Formula & Symmetry & System & Theory & Remark & Result \\
\hline
Sr2MnMgO2Se2 & No. 8 & - & HSEsol & - & magnetic moment 0.00 μB per atom \\
YCuInGa4 & P4/mmm & - & hybrid DFT (HSE06) & - & calculated band gap 0.00 eV \\
WAlO4 & No. 12 & shear strain of +4.5% between the [100] and [010] directions & hybrid DFT (HSE06) & - & lowest optical phonon at the zone centre (negative if imaginary) 159.4 cm⁻¹ \\
ordered RuRh2In0.5Ga2.5 & No. 139 & - & DFT (LDA) & - & density of states within about 0.4 eV of the Fermi level 0.371 states/eV per atom \\
BiGaO3 & No. 148 & - & rVV10 & doubtful: it relaxed to a cell whose proportions differ from the given one's by over 8% & hole mass (harmonic mean over directions) 1.283 m_e; shear modulus (Hill average) 33.51 GPa; Young's modulus (Hill average) 84.34 GPa; elastic constant C11 184.5 GPa; elastic constant C12 79.94 GPa \\
W2GeC & No. 194 & - & HSE03 & - & calculated band gap 0.00 eV \\
ordered Sc0.5In0.25Al0.25N & No. 6 & - & MACE-MPA-0 (machine-learned potential) & - & bulk modulus 128 GPa \\
CsKPdH2 & No. 107 & - & PET-OMAD-S (machine-learned potential) & - & bulk modulus 10 GPa \\
BaSnF6 & R-3m & +2% uniaxial strain along [11-20] & r2SCAN+SOC & - & volume 15.3 Å³ per atom \\
HfFeIrZn & No. 216 & - & PBEsol+SOC & - & magnetic moment 0.22 μB per atom \\
hafnium nitride iodide & No. 129 & - & LDA+SOC & - & volume 20.6 Å³ per atom \\
CaLaIn4 & No. 44 & under uniaxial strain of -1% in the [100] direction & DFT (r2SCAN) & - & density of states within about 0.2 eV of the Fermi level 0.502 states/eV per atom; energy relative to the unstrained cell 0.574 meV/atom; uniaxial stress, positive in tension -0.724 GPa \\